DFT results

formula; space group; method; largest atomic spin magnetic moment [μB]
ScSb₂CoO₆; C2/c; r²SCAN; 3.010
AgMnV₂O₆; Cmcm; r²SCAN; 4.530